Simulation summary

formula & system & method & remark & thermochemical onset at 0 K [eV] \\
\hline
the gas-phase ion-pair formation e⁻ + SH(NMe2) → S(NMe2)⁺ + H⁻ + e⁻ & - & ωB97M-V//ωB97X-D3(BJ) & not checked against measurements & 9.86 \\
the gas-phase dissociative ionization e⁻ + Ta(tBu)F4 → TaF4 + tBu⁺ + 2 e⁻ & - & B2GP-PLYP-D3(BJ)//ωB97X-D3(BJ) & not checked against measurements & 9.46 \\
gas-phase dissociative electron attachment e⁻ + LaH(NHMe)2 → La(NHMe)2 + H⁻ & - & ωB97M-V//ωB97X-D3(BJ) & not checked against measurements & 2.25 \\
gas-phase dissociative electron attachment e⁻ + Ge(CH2Ph)Cl3 → Ge(CH2Ph)Cl2 + Cl⁻ & - & B2GP-PLYP-D3(BJ)//ωB97X-D3(BJ) & not checked against measurements & 0.45 \\
gas-phase reaction e + GaF₂(OH) → GaF(OH) + F⁺ + 2e & - & CCSD(T)//ωB97X-D3(BJ) & not checked against measurements & 22.67 \\
dissociative electron capture by gaseous BCl(NH₂)₂ to form the BCl(NH₂)⁻ anion and neutral NH₂ & - & B2GP-PLYP-D3(BJ)//ωB97X-D3(BJ) & not checked against measurements & 4.87 \\
gas-phase reaction e + CHI₂ → CI₂ + H⁺ + 2e & - & ωB97M-V//ωB97X-D3(BJ) & not checked against measurements & 17.38 \\
gas-phase dissociative electron attachment e⁻ + MeCN → CH2CN + H⁻ & parent molecule: acetonitrile & ωB97M-V//ωB97X-D3(BJ) & not checked against measurements & 3.31 \\
gas-phase dissociative ionization e⁻ + tBuF → CH3CF(CH2)CH3 + H⁺ + 2 e⁻ & parent molecule: tert-butyl fluoride & r2SCAN-D4//ωB97X-D3(BJ) & - & 17.76 \\
e + RhOI → O + RhI+ + 2e (dissociative ionization, gas phase) & - & CCSD(T)//ωB97X-D3(BJ) & not checked against measurements; some of this molecule's thresholds have a large triples correction; includes a large, rough spin-orbit shift; a ground state's spin is unsure & 12.12 \\
gas-phase dissociative electron attachment e⁻ + Ti(OMe)4(OH2) → Ti(OMe)3(OH2) + OCH3⁻ & - & PBE0-D3(BJ)//ωB97X-D3(BJ) & not checked against measurements & 2.35 \\
the gas-phase dissociative ionization e⁻ + SnCl2(NHMe2) → SnCl(NHMe2) + Cl⁺ + 2 e⁻ & - & B2GP-PLYP-D3(BJ)//ωB97X-D3(BJ) & not checked against measurements & 17.04 \\
gas-phase reaction e + YCl₃(CO) → YCl₂(CO) + Cl⁺ + 2e & - & B2GP-PLYP-D3(BJ)//ωB97X-D3(BJ) & not checked against measurements & 18.04 \\
gas-phase dissociative electron attachment e⁻ + Ir(dmae)2 → Ir(dmae)⁻ + dmae & dmae: 2-dimethylaminoethoxo & r2SCAN-D4//ωB97X-D3(BJ) & not checked against measurements; a ground state's spin is unsure & 4.83 \\
fragmentation of gaseous Ga(OH)₂ into Ga(OH) and OH⁻ upon electron capture & - & PBE0-D3(BJ)//ωB97X-D3(BJ) & not checked against measurements & 0.56 \\
gas-phase reaction e + AlFCl → AlCl + F⁺ + 2e & - & r2SCAN-D4//ωB97X-D3(BJ) & not checked against measurements & 22.43 \\
the gas-phase dissociative ionization e⁻ + SiHBr2I → SiHBrI⁺ + Br + 2 e⁻ & - & B2GP-PLYP-D3(BJ)//ωB97X-D3(BJ) & not checked against measurements & 11.21 \\
the gas-phase ion-pair formation e⁻ + tBuCl → CH3CCl(CH2)CH3⁺ (rearranged) + H⁻ + e⁻ & parent molecule: tert-butyl chloride & PBE0-D3(BJ)//ωB97X-D3(BJ) & not checked against measurements & 10.51 \\
gas-phase ion-pair formation e⁻ + BCl(NEtMe) → B(NEtMe)⁺ + Cl⁻ + e⁻ & - & ωB97M-V//ωB97X-D3(BJ) & not checked against measurements & 8.17 \\
gas-phase reaction e + Ge(O)H₂ → GeH₂ + O⁺ + 2e & - & r2SCAN-D4//ωB97X-D3(BJ) & not checked against measurements & 18.39 \\
the gas-phase dissociative ionization e⁻ + Al(CH2tBu)Cl2 → AlCl2⁺ + CH2tBu + 2 e⁻ & - & PBE0-D3(BJ)//ωB97X-D3(BJ) & not checked against measurements & 11.23 \\
gas-phase electron-impact dissociative ionization e + CuCl(PF₃) → CuCl⁺ + PF₃ + 2e & - & r2SCAN-D4//ωB97X-D3(BJ) & not checked against measurements & 11.81 \\
gas-phase dissociative electron attachment e⁻ + MoCp(NH2) → Mo(NH2)⁻ + Cp & - & PBE0-D3(BJ)//ωB97X-D3(BJ) & not checked against measurements & 3.34 \\
I atom elimination from RuI₂ upon gas-phase electron capture to leave the RuI⁻ anion & - & r2SCAN-D4//ωB97X-D3(BJ) & not checked against measurements & 1.33 \\